Task: estimate the r2SCAN+rVV10 result for a freestanding HfO2 membrane with (110) faces and 8 cation layers, derived from the monoclinic P21/c polymorph (after adsorption of 3 HCl per 38 Å² on each of the two surfaces) (remark: not checked against measurements; some molecules are loosely bound and turn easily; sensitive to the arrangement of H).
Answer: ECoN in cation layer 1 (numbered from the side with the higher vacuum level) 6.6, ECoN in cation layer 2 (numbered from the side with the higher vacuum level) 6.7, ECoN in cation layer 3 (numbered from the side with the higher vacuum level) 6.7, ECoN in cation layer 4 (numbered from the side with the higher vacuum level) 6.8, ECoN in cation layer 5 (numbered from the side with the higher vacuum level) 6.7 and ECoN in cation layer 6 (numbered from the side with the higher vacuum level) 6.8

Task: estimate the r2SCAN+rVV10 result for an unsupported (101) nanosheet comprising 8 cationic layers of orthorhombic Pca21-Hf0.5Zr0.5O2 (polar axis along c, alternating Hf and Zr planes, 3 H2O adsorbed on each surface and 1 H⁺ transferred from the positive to the negative surface per 37 Å² cell) (remark: not checked against measurements).
Answer: effective co-ordination number of cation layer 1, counting inwards from the face with positive bound polarisation charge 6.0, effective co-ordination number of cation layer 2, counting inwards from the face with positive bound polarisation charge 7.0, effective co-ordination number of cation layer 3, counting inwards from the face with positive bound polarisation charge 6.8, effective co-ordination number of cation layer 4, counting inwards from the face with positive bound polarisation charge 6.8, effective co-ordination number of cation layer 5, counting inwards from the face with positive bound polarisation charge 6.8 and effective co-ordination number of cation layer 6, counting inwards from the face with positive bound polarisation charge 6.8

Q: What does r2SCAN+rVV10 give for a T-phase (P42/nmc) ZrO2 (101) film with 5 layers of metal ions and vacuum on both sides (3.6 × 3.6 × 5.2 Å cell setting, bare surfaces, lateral lattice parameters relaxed, areas from the unrelaxed slab) (remark: not checked against measurements)?
A: The effective coordination number (ECN) in cation layer 1 from the surface, top and bottom averaged is 6.5, the effective coordination number (ECN) in cation layer 2 from the surface, top and bottom averaged is 7.2 and the effective coordination number (ECN) in cation layer 3 from the surface, top and bottom averaged is 7.0.